Simulation summary

r2SCAN gives Ba₂AuO₂I (R3̄m) an electron effective mass of 0.62 m_e.
r2SCAN predicts that the point defect Cd_Al (site 2 of 2) in ordered Ga₀.₂₅Al₀.₇₅N (P4̄m2) (1 out of 24) has a total magnetic moment per cell of 1 μB and a highest spin magnetic moment among all atomic sites of 0.166 μB.
HSE06 predicts that the point defect V_O⁰ (site 2 of 5) in Lu₂AlNbO₇ (Cm) (33-atom cell, chemical potentials of the pure elements) has an E_f of 6.5 eV.
r²SCAN+SOC gives a (112̄0)-oriented surface of Ba₂PdGe (R3m) (6.7 Å thin film) a work function Φ of 2.6 eV.